First-principles data

formula, case, method, remark, spin population summed over all Al atoms [electrons], spin population summed over all C atoms [electrons], spin population summed over all H atoms [electrons], spin population summed over all O atoms [electrons]
alpha-aluminum(III) oxide, "Hᵢ–C_Al pair, charge state +1, total spin 1/2, approximate point group C1", r2SCAN on HSE06 geometries, this charge is never the stable one, 0.04, 0.68, 0.01, 0.27